Simulation summary

## Hf3SiC in Cmcm
r2SCAN results
shear modulus: 106 GPa
Young's modulus: 265 GPa